DFT results

Within HSE06+D3, trigonal AlPGeS in P3m1 is found to have an elastic constant C33 of 24.33 GPa, an elastic constant C44 of 5.15 GPa and a Poisson's ratio (Hill average) of 0.246. Cs2CuBiCl6 in I4/mmm (on the lattice of Cs2CuAuCl6) was studied in r²SCAN, where its elastic constant C33 equals 33.57 GPa, its elastic constant C44 equals 12.75 GPa, its Poisson's ratio (Hill average) equals 0.332, its longitudinal speed of sound in a polycrystal equals 3.433 km/s, its transverse speed of sound in a polycrystal equals 1.722 km/s and its elastic Debye temperature equals 189.0 K. Within PBEsol, Mg2ZrCu4Ge in P4/mmm is found to have an elastic constant C33 of 147.7 GPa, an elastic constant C44 of 65.18 GPa, a Poisson's ratio (Hill average) of 0.286, a longitudinal speed of sound in a polycrystal of 5.066 km/s, a transverse speed of sound in a polycrystal of 2.775 km/s and an elastic Debye temperature of 373.0 K. Ir5Sn2 in P4/mmm was studied in PBEsol, where its elastic constant C33 equals 234.2 GPa, its elastic constant C44 equals 93.23 GPa, its Poisson's ratio (Hill average) equals 0.353, its longitudinal speed of sound in a polycrystal equals 4.265 km/s, its transverse speed of sound in a polycrystal equals 2.034 km/s and its elastic Debye temperature equals 265.8 K. rhombohedral ZnBaGe2O6 in R-3 was studied in PBEsol, where its elastic constant C33 equals 191.9 GPa, its elastic constant C44 equals 20.60 GPa, its Poisson's ratio (Hill average) equals 0.310, its longitudinal speed of sound in a polycrystal equals 5.704 km/s, its transverse speed of sound in a polycrystal equals 2.992 km/s and its elastic Debye temperature equals 412.6 K. Within r²SCAN, tetragonal NiMn3Y2Si4 in P-4m2 (remark: doubtful) is found to have an elastic constant C33 of 209.9 GPa, an elastic constant C44 of 93.52 GPa, a Poisson's ratio (Hill average) of 0.228, a longitudinal speed of sound in a polycrystal of 6.533 km/s, a transverse speed of sound in a polycrystal of 3.880 km/s and an elastic Debye temperature of 509.9 K. Within r²SCAN, tetragonal AlGa2InP4 in P-42m is found to have an elastic constant C33 of 132.8 GPa, an elastic constant C44 of 62.57 GPa, a Poisson's ratio (Hill average) of 0.254, a Vickers hardness (empirical estimate) of 7.449 GPa, a longitudinal speed of sound in a polycrystal of 6.193 km/s and a transverse speed of sound in a polycrystal of 3.558 km/s. Within rVV10, rhombohedral Ti2Nb3Ta2 in R-3m is found to have an elastic constant C33 of 205.6 GPa, an elastic constant C44 of 30.93 GPa, a Poisson's ratio (Hill average) of 0.404, a longitudinal speed of sound in a polycrystal of 4.567 km/s, a transverse speed of sound in a polycrystal of 1.831 km/s and an elastic Debye temperature of 235.1 K.